According to r2SCAN, KLiBeCl<sub>4</sub> in #11 has an E<sub>hull</sub> of 25 meV per atom, a cohesive energy of 3.58 eV per atom and a D<sub>calc</sub> of 2.05 g cm⁻³.